Q: What does r²SCAN molecular dynamics give for the recoil ejection of Se from the surface of single-layer WSe2 nanosheet (1.51 nm² slab at 0 K, outermost Se with 3 bonds to substrate W, launched at 6.259 eV along the outward normal, single run)?
A: The max. Se restoring force is 3.99 eV/Å, the outward normal displacement of Se at peak force is 0.65 Å, the emission angle with respect to the normal at the moment the selenium escapes the surface is 1 deg, the E_kin,∥(Se) on clearing the surface is 0.00 eV, the slab KE as Se clears the surface is 0.28 eV and the displacement of the most displaced slab atom as the selenium atom clears the surface is 0.21 Å.